{"compound": "monoclinic zirconia", "system": "N-Si pair (NO–SiZr)", "method": "HSE06 hybrid DFT", "binding energy (E_F at midgap, isolated defects minus complex) [eV]": 0.43, "binding energy (neutral pair from neutral constituents, isolated defects minus complex) [eV]": 0.73}
{"compound": "zirconium trisulfide", "space_group": "Cmcm", "system": "F substituting for S (FS), Wyckoff site 4c, atomic coordinates 0, 0.72, 0.25", "method": "HSE06 hybrid DFT", "remark": "further charges may be stable", "(+1/-1) CTL above the VBM [eV]": 1.64, "(+1/-1) CTL below the CBM [eV]": 0.19}
{"compound": "LuYO₄", "space_group": "Cm", "system": "vacancy on the Y sublattice (VY), chemical potential limit: equilibrium with host decomposition phases", "method": "r²SCAN with HSE06 band edges", "remark": "further charges may be stable", "formation energy in the -2 charge state with the Fermi level at the valence band maximum [eV]": 6.70, "formation energy in the -3 charge state with the Fermi level at the valence band maximum [eV]": 9.12}
{"compound": "monoclinic hafnium oxide", "system": "migration of the Sn interstitial, q=0", "method": "RPA+ on HSE06's orbitals", "remark": "this method missed its lab check", "migration barrier along [1 0 1] [eV]": 2.27}
{"compound": "MgBaO₂", "space_group": "Cmcm", "system": "vacancy on the O sublattice (VO), site 4a: 0 0 0", "method": "DD-RSH-CAM", "remark": "further charges may be stable", "(+2/+1) CTL above the VBM [eV]": 3.41, "(+2/+1) CTL below the CBM [eV]": 2.83, "(+1/0) CTL above the VBM [eV]": 4.47, "(+1/0) CTL below the CBM [eV]": 1.77}
{"compound": "chalcopyrite silver gallium selenide", "system": "Si substituting for Ga (SiGa), growth conditions most conducive to defect formation", "method": "r²SCAN+rVV10 with HSE06 band edges", "formation energy with the Fermi level at midgap [eV]": 0.44}
{"compound": "half-Heusler PtTmSb", "system": "H interstitial (Hᵢ)", "method": "r²SCAN with HSE06 band edges", "remark": "4f levels left out", "(+1/-1) CTL above the VBM [eV]": 0.14, "(+1/-1) CTL below the CBM [eV]": 0.48}
{"compound": "(0001) Sr₃GeN₃ surface", "space_group": "R3̄", "system": "3 Sr termination above Ge", "method": "r2SCAN meta-GGA", "calculated surface electronic gap [eV]": 0.00}
{"compound": "CdZn4Se4S", "space_group": "Imm2", "system": "Zn vacancy, site 4d at 0 0.2 0.02", "method": "r²SCAN with HSE06 band edges", "remark": "further charges may be stable", "number of unpaired spins in charge state +2": 0.00, "number of unpaired spins in charge state -1": 1, "number of unpaired spins in charge state -2": 0.00}
{"compound": "(001) Ir₄Ge₃Si surface", "space_group": "Pm", "system": "Ge termination above Ir", "method": "r2SCAN meta-GGA", "work function Φ [eV]": 4.7}
{"compound": "Bi2O2(SeO4)", "space_group": "Ccce", "system": "interstitial O", "method": "r²SCAN with HSE06 band edges", "remark": "further charges may be stable", "number of unpaired spins in charge state +2": 2, "number of unpaired spins in charge state +1": 1, "number of unpaired spins in charge state 0": 0.00, "number of unpaired spins in charge state -2": 0.00}
{"compound": "(211) Rh₃Ca₄H₁₂ surface", "space_group": "Im3̄m", "system": "H termination above H (out of 4 H) and Ca₂RhH₂", "method": "r2SCAN meta-GGA", "work function Φ [eV]": 2.8}